α-cristobalite SiO2(101) with 4.9 single Si-OH groups per nm², reaction O-H* + SbI3 → O-SbI2* + HI (first ligand exchange), 1.63 nm² slab cell by r2SCAN+rVV10 (remark: not checked against measurements) -> adsorption energy before reaction (negative if bound) -0.77 eV, reaction energy (from the separated reactants to the separated products) 0.45 eV, reaction energy (from the separated reactants to the separated products, at the best site found) 0.23 eV, reaction energy (from the separated reactants to the adsorbed products, before desorption) 0.03 eV, desorption energy of the gaseous product 0.43 eV